| Formula | Symmetry | Theory | Magnetic moment per atom [μB/atom] |
|---|---|---|---|
| CuGaGeS4 | I-4 | r²SCANh | 0.00 |
| NaInO2 | I-42d | GGA-PBE | 0.00 |
| SrNi5As3 | Cmcm | GGA-PBE | 0.00 |
| EuYCo2O6 | Pmc2_1 | r²SCAN | 0.00 |
| CuFeSiO4 | I-4 | r²SCAN+rVV10 | 0.71 |
| Na2FeIO6 | P2_1/c | HSE | 0.00 |
| Fe2NiPd | I-4m2 | r²SCAN | 1.82 |
| Ca5GaSn3 | P6_3/mcm | r²SCAN | 0.00 |